DFT results

Au2 Ca1 (Imma) by DFT (r2SCAN) => net magnetization 0.00 μB per atom
Ga2 Sn1 Te1 (I-42d) by DFT (r2SCAN) => aa component of the lattice thermal conductivity tensor at 300 K (BTE with r2SCAN force constants) 9.22 W m-1 K-1, lattice contribution to the thermal conductivity along b at 300 K (Boltzmann transport, r2SCAN meta-GGA) 9.22 W m-1 K-1, lattice contribution to the c-axis thermal conductivity at 300 K from Boltzmann transport theory at the r2SCAN level 8.20 W m-1 K-1, MFP below which phonons contribute 50% of κ_lat at 300 K (r²SCAN, BTE) 156.3 nm, direction-averaged phonon thermal conductivity of the isotopically pure crystal at 300 K from the Boltzmann transport equation with r2SCAN 9.04 W m-1 K-1, four-phonon scattering rate of heat-carrying phonons normalized to their total rate at 300 K (Boltzmann equation, r2SCAN functional) 12.2 %
Pr5GeSi2 (I4/mcm) by r2SCAN, for the best-conducting or the mean polarisation (remark: above a zero of ε1 at 1.22 eV that is too damped to count) => lowest plasmon energy for the electric field along the most conductive direction or averaged over directions 13.51 eV
Cs1 Se2 Te4 (P1) by r2SCAN+rVV10 => heat of formation -0.33 eV/atom
Co2ZnSi (Fm-3m) by r2SCAN, for the best-conducting or the mean polarisation (remark: above a zero of ε1 at 1.79 eV that is too damped to count) => lowest plasmon energy for the electric field along the most conductive direction or averaged over directions 20.48 eV
zinc-blende BePo, temperature: 600, bands: hse06, carriers: holes, doping: 19 by r2SCAN's bands fitted to HSE06's (without spin-orbit coupling) => HSE06 band gap of the band structure used 2.24 eV
Al5 Hf1 Ni2 (116) surface (I4/mmm), no spin by r2SCAN+rVV10 => surface energy 2.05 J/m2
Mn3V2O8 (Cmce) by r2SCAN+U => heat of formation -2.30 eV/atom
Hf3 N1 Sn1 (Cmcm) by DFT (r2SCAN) => heat of formation -1.01 eV/atom
Al1 Ga2 N3 (Imm2) by TASK => calculated energy difference ΔEg between the smallest direct and fundamental band gaps in TASK 0.00 eV
Ag2 Ca1 Mg4 (P4_2/mnm) by DFT (r2SCAN) => heat of formation -0.18 eV/atom
In4 S9 Sb2 (P-3c1), temperature: 300 by Boltzmann equation in PET-MAD, on a structure that the potential relaxed and DFT didn't => directionally averaged lattice contribution to the thermal conductivity at 300 K (MLFF + BTE) 1.28 W m-1 K-1, phonon thermal conductivity in the direction of highest conductivity at 300 K from Boltzmann transport calculations with an ML potential 1.58 W m-1 K-1, smallest principal value of the MLIP-based BTE lattice thermal conductivity tensor at 300 K 1.13 W m-1 K-1, anisotropy factor κ_lat(max)/κ_lat(min) at T = 300 K from the BTE with MLIP force constants 1.40, mean lattice contribution to the thermal conductivity at 300 K with all elements monoisotopic (Boltzmann equation, machine-learnt potential) 1.31 W m-1 K-1, MLIP-BTE average phonon linewidth normalized by frequency at 300 K 6.36 %
Ho1 In5 Zn1 (P4/mmm) by r2SCAN+rVV10 => V/N 23.6 Å^3/atom
Ge1 O5 Sr3 (I4cm) by DFT (r2SCAN) => calculated Kane energy at the minimum direct band gap 0.76 eV
Ag1 F6 Ge1 Li1 (P-31c) by DFT (r2SCAN) => V/N 13.0 Å^3/atom
Au1 K2 P1 (100) surface (Cmcm) by DFT (r2SCAN) => surface energy 0.33 J/m2